First-principles data

HfS5Sn3Te3 (No. 156)
functional: r2SCAN+D3(BJ)
theoretical band gap: 0.00 eV

Bi4Pb4Se5Te5 (No. 6), (001)-plane biaxial strain: +2.4%, cell clamped out of plane
functional: DFT-LDA
theoretical band gap: 0.50 eV

PbW3 (No. 223)
functional: r²SCAN
theoretical band gap: 0.00 eV

VSn2S3Te2Se (Cm)
functional: rev-vdW-DF2
theoretical band gap: 0.00 eV